Crystal, Symmetry, Functional, Magnetization M [μB per atom]
TaReSi4, P4/mmm, DFT (r2SCAN), 0.00